When Cu3AgBr4 in P-43m is calculated with PBE, the hole mass (harmonic mean over directions) is 0.461 m_e, the shear modulus (Hill average) is 9.30 GPa, the Young's modulus (Hill average) is 25.84 GPa, the highest zone-centre vibration of the computed cell is 147.6 cm⁻¹, the energy of mixing from AgBr and CuBr in the F-43m structure is 8.514 meV/atom and the Poisson's ratio (Hill average) is 0.390.
When a nanosheet of Mo1 S2 Se2 W1 in No. 8 (thickness of 2 layers) is calculated with PBE+D3(BJ), the hole mass (harmonic mean over directions) is 1.212 m_e.
We ran PBE+D3(BJ) on a nanosheet of Bi2 S3 Sb2 Te3 in No. 12 (1 ML) and found that its hole mass (harmonic mean over directions) is 0.769 m_e.
When B1 Na3 Se3 in No. 15 is calculated with r2SCAN+D3(BJ), the hole mass (harmonic mean over directions) is 1.408 m_e.